Simulation summary

## HCOO adsorbed on the (10-15) surface of ruthenium precovered with 2.2 tmm per nm², 1.35 nm² cell, tmm: trimethylenemethane
rev-vdW-DF2 results
remark: the layer has a lower arrangement that the search missed; the search may have missed a lower arrangement of the layer
nearest-neighbour O_ads–Ru_surf distance: 2.08 Å
oxygen–carbon bond length in the adsorbate: 1.27 Å
carbon–hydrogen bond length in the adsorbate: 1.11 Å